First-principles data

sphalerite-type BeO with Mg occupying 8.33% of the cation sublattice, fully relaxed, single Be44Mg4O48 SQS / r²SCAN+rVV10 / effective coordination number of Be: 4.0 / mean bond length of Be: 1.652 Å / effective coordination number of Mg: 4.0 / mean bond length of Mg: 1.878 Å / effective coordination number of O: 3.8 / mean bond length of O: 1.659 Å